| formula | space group | system | theory | remark | ionization energy [eV] |
|---|---|---|---|---|---|
| Ga4In2Te3S3 | Cm | sheet, 1 layer | r²SCAN+D3(BJ)-ATM | doubtful | 5.78 |
| (11-20) ZnSiO3 ilmenite surface | - | 4.8 Å film | optB88-vdW | - | 6.94 |
| (110) triclinic WCuO4 surface | P-1 | 3.4 Å film | r2SCAN meta-GGA | not the ground state | 7.43 |
| GaTeSiAs | P3m1 | sheet, 2 layers | vdW-DF-C09 | doubtful | 5.30 |
| (100) Sr2SiO4 surface | P21/m | 10.4 Å film | r2SCAN meta-GGA | - | 5.72 |
| CsPdBr3 | C2/m | (010) surface, 5.4 Å film | HSE06 hybrid DFT | - | 7.18 |
| (11-20) AlInSbAs surface | P3m1 | 8.6 Å film | r2SCAN meta-GGA | - | 5.31 |
| (100) Zn3Cd2S2Se3 surface | Imm2 | 4.0 Å film | r2SCAN meta-GGA | - | 5.87 |